First-principles data

We ran HSE06 on r²SCAN+rVV10 geometries on a bilayer of MoSiGeN4 (N-Ge-N-Mo-N-Si-N from the bottom) on WSi2N4 in AbBcBbA CaAbAaC stacking (stacking written from the bottom layer up, anion sites capitalized, lattice mismatch fully accommodated by strain) (remark: not checked against measurements) and found that its VBM at Γ relative to the vacuum level above is -4.965 eV, its layer-projected weight of the valence band maximum (VBM) on layer 1 from the bottom is 99 %, its layer-projected weight of the valence band maximum (VBM) on layer 2 from the bottom is 1 %, its CBM energy at the K point referenced to the top-surface vacuum level is -3.635 eV, its layer 1 contribution to the CBM (layers counted from the bottom) is 0.00 % and its layer 2 contribution to the CBM (layers counted from the bottom) is 100 %.

We ran PBEsol with spin-orbit coupling on monolayer Al2SeTe2 in the α-In2Se3 structure with atomic sequence Se–Al–Te–Al–Te from bottom to top (reversed form, fourfold metal above, in the cell of the polar form with fourfold metal below) (remark: not checked against measurements) and found that its VBM at Γ relative to the vacuum level above is -3.923 eV and its conduction-band minimum E_CBM at fractional position 0.92 along Γ→M, with the vacuum level above set to zero is -3.295 eV.

When 6-layer WS2 (stacking AbA, CaC, AbA, BcB, CaC, AbA) (stacking sequence read from the bottom up, capital letters denote anions) is calculated with DFT-LDA (remark: not checked against measurements), the valence-band maximum (VBM) vs. vacuum above the slab is -5.395 eV and the CB edge position vs. top vacuum level is -4.558 eV.

When a bilayer of BiTeBr (Te-Bi-Br from the bottom) in AbC AcB stacking (stacking sequence read from the bottom up, capital letters denote anions) is calculated with rev-vdW-DF2 (remark: not checked against measurements), the valence-band maximum (VBM) vs. vacuum above the slab is -6.681 eV.

When monolayer MgCl2 on monolayer ZrS2 in antiparallel AbC BaC stacking (stacking written from the bottom layer up, anion sites capitalized, lattice mismatch fully accommodated by strain) is calculated with HSE06 on r²SCAN+rVV10 geometries (remark: not checked against measurements), the VBM at Γ relative to the vacuum level above is -7.011 eV, the layer-projected weight of the valence band maximum (VBM) on layer 1 from the bottom is 100 %, the layer-projected weight of the valence band maximum (VBM) on layer 2 from the bottom is 0.00 %, the E_CBM(M) − E_vac (top side) is -5.073 eV, the layer 1 contribution to the CBM (layers counted from the bottom) is 100 % and the layer 2 contribution to the CBM (layers counted from the bottom) is 0.00 %.

We ran rev-vdW-DF2 on a parallel bilayer of GaSe-type AlSe on SnS2 in AbC BccB stacking (sites lettered from the bottom, anions in capitals, strained to a common lattice) (remark: not checked against measurements) and found that its valence-band maximum (VBM) vs. vacuum above the slab is -6.010 eV and its CB edge position vs. top vacuum level is -5.395 eV.

When a two-layer SnSSe on SnSe2 heterostructure in the AbC BaC stacking, with S-Sn-Se sequence from the bottom in the top layer (stacking written from the bottom layer up, anion sites capitalized, lattice mismatch fully accommodated by strain) is calculated with DFT-LDA (remark: not checked against measurements), the valence-band maximum (VBM) vs. vacuum above the slab is -5.912 eV and the CB edge position vs. top vacuum level is -5.427 eV.

We ran DFT (PBEsol) on monolayer AlGaS2Se in the α-In2Se3 structure (bottom to top: S-Al-Se-Ga-S) (relaxation started from the polar configuration with the tetrahedral metal site below the octahedral one) (remark: not checked against measurements; another form is lower than the polar one) and found that its valence-band maximum (VBM) vs. vacuum above the slab is -6.133 eV and its CB edge position vs. top vacuum level is -5.212 eV.

When polar α-In2Se3-type monolayer Ga2S3 carrying a GaSe-type AlS monolayer on top (polarization away from AlS (GaSe prototype), AlS on the sixfold surface of the polar layer, 1×1 on 1×1 supercells, polar layer strained to fit) is calculated with optB86b-vdW (remark: not checked against measurements), the valence-band maximum (VBM) vs. vacuum above the slab is -6.317 eV and the CB edge position vs. top vacuum level is -5.048 eV.

We ran rev-vdW-DF2 with spin-orbit coupling on a bilayer of GaSe-type Ga2SSe (S-Ga-Ga-Se from the bottom) on SnS2 in AbC AccA stacking (stacking written from the bottom layer up, anion sites capitalized, lattice mismatch fully accommodated by strain) (remark: not checked against measurements) and found that its E_VBM relative to the top-surface vacuum level, at k = Γ + 0.21(K − Γ) is -5.970 eV, its layer-projected weight of the valence band maximum (VBM) on layer 1 from the bottom is 11 %, its layer-projected weight of the valence band maximum (VBM) on layer 2 from the bottom is 89 %, its E_CBM(M) − E_vac (top side) is -5.132 eV, its layer 1 contribution to the CBM (layers counted from the bottom) is 96 % and its layer 2 contribution to the CBM (layers counted from the bottom) is 4 %.

We ran HSE06 on r²SCAN+rVV10 geometries on a bilayer of GaSe-type Ga2SSe (Se-Ga-Ga-S from the bottom) on GaSe in AbbA CaaC stacking (stacking written from the bottom layer up, anion sites capitalized, lattice mismatch fully accommodated by strain) (remark: not checked against measurements) and found that its E_VBM relative to the top-surface vacuum level, at k = Γ + 0.17(K − Γ) is -6.263 eV, its layer-projected weight of the valence band maximum (VBM) on layer 1 from the bottom is 50 %, its layer-projected weight of the valence band maximum (VBM) on layer 2 from the bottom is 50 %, its E_CBM at Γ w.r.t. the vacuum above the top surface is -3.693 eV, its layer 1 contribution to the CBM (layers counted from the bottom) is 21 % and its layer 2 contribution to the CBM (layers counted from the bottom) is 79 %.

When a bilayer of α-In2Se3-type Ga2Te3 (fourfold side up) on α-In2Se3-type Ga2Te3 (fourfold side down) in AbBcA CaBbC stacking (stacking sequence read from the bottom up, capital letters denote anions) is calculated with rev-vdW-DF2 (remark: not checked against measurements; rough, as the gap is nearly or fully closed; a layer's own planes slip at some shifts, so it may keep its form only by symmetry), the valence-band maximum (VBM) vs. vacuum above the slab is -4.511 eV and the CB edge position vs. top vacuum level is -4.674 eV.

We ran rev-vdW-DF2 with spin-orbit coupling on a two-layer HfSSe on ZrS2 heterostructure in the AbC AcB stacking, with Se-Hf-S sequence from the bottom in the top layer (stacking written from the bottom layer up, anion sites capitalized, lattice mismatch fully accommodated by strain) (remark: not checked against measurements) and found that its VBM at Γ relative to the vacuum level above is -5.746 eV, its layer-projected weight of the valence band maximum (VBM) on layer 1 from the bottom is 0.00 %, its layer-projected weight of the valence band maximum (VBM) on layer 2 from the bottom is 100 %, its E_CBM(M) − E_vac (top side) is -5.389 eV, its layer 1 contribution to the CBM (layers counted from the bottom) is 99 % and its layer 2 contribution to the CBM (layers counted from the bottom) is 1 %.

We ran HSE06 on r²SCAN+rVV10 geometries on monolayer HfSSe on monolayer SnS2, S-Hf-Se from the bottom, in AbC BcA stacking (stacking written from the bottom layer up, anion sites capitalized, lattice mismatch fully accommodated by strain) (remark: not checked against measurements) and found that its VBM at Γ relative to the vacuum level above is -6.326 eV, its layer-projected weight of the valence band maximum (VBM) on layer 1 from the bottom is 0.00 %, its layer-projected weight of the valence band maximum (VBM) on layer 2 from the bottom is 100 %, its E_CBM(M) − E_vac (top side) is -5.049 eV, its layer 1 contribution to the CBM (layers counted from the bottom) is 65 % and its layer 2 contribution to the CBM (layers counted from the bottom) is 35 %.

When MoS2, 6 layers, stacking sequence AbA/BcB/CaC/AbA/BcB/AbA (stacking sequence read from the bottom up, capital letters denote anions) is calculated with rev-vdW-DF2 with spin-orbit coupling (remark: not checked against measurements), the VBM at Γ relative to the vacuum level above is -5.508 eV, the layer-projected weight of the valence band maximum (VBM) on layer 1 from the bottom is 0.00 %, the layer-projected weight of the valence band maximum (VBM) on layer 2 from the bottom is 2 %, the layer-projected weight of the valence band maximum (VBM) on layer 3 from the bottom is 11 %, the layer-projected weight of the valence band maximum (VBM) on layer 4 from the bottom is 34 % and the layer-projected weight of the valence band maximum (VBM) on layer 5 from the bottom is 42 %.

We ran rev-vdW-DF2 on a bilayer of PtSSe (S-Pt-Se from the bottom) on PtSSe (Se-Pt-S from the bottom) in AcB CaB stacking (stacking sequence read from the bottom up, capital letters denote anions) (remark: not checked against measurements) and found that its valence-band maximum (VBM) vs. vacuum above the slab is -5.203 eV and its CB edge position vs. top vacuum level is -4.584 eV.

We ran rev-vdW-DF2 on a bilayer of ZrSSe (S-Zr-Se from the bottom) on HfSe2 in AbC AbC stacking (sites lettered from the bottom, anions in capitals, strained to a common lattice) (remark: not checked against measurements) and found that its valence-band maximum (VBM) vs. vacuum above the slab is -5.700 eV and its CB edge position vs. top vacuum level is -5.388 eV.

When a two-layer PtSSe on SnS2 heterostructure in the AbC AcB stacking, with S-Pt-Se sequence from the bottom in the top layer (stacking written from the bottom layer up, anion sites capitalized, lattice mismatch fully accommodated by strain) is calculated with DFT-LDA (remark: not checked against measurements), the valence-band maximum (VBM) vs. vacuum above the slab is -5.506 eV and the CB edge position vs. top vacuum level is -4.681 eV.

We ran r²SCAN+rVV10 on a bilayer of H-MoSeTe (Se-Mo-Te from the bottom) on H-MoSeTe (Te-Mo-Se from the bottom) in AbA CbC stacking (stacking sequence read from the bottom up, capital letters denote anions) (remark: not checked against measurements) and found that its VBM at Γ relative to the vacuum level above is -4.360 eV, its layer-projected weight of the valence band maximum (VBM) on layer 1 from the bottom is 50 %, its layer-projected weight of the valence band maximum (VBM) on layer 2 from the bottom is 50 %, its CBM energy at the K point referenced to the top-surface vacuum level is -3.580 eV, its layer 1 contribution to the CBM (layers counted from the bottom) is 50 % and its layer 2 contribution to the CBM (layers counted from the bottom) is 50 %.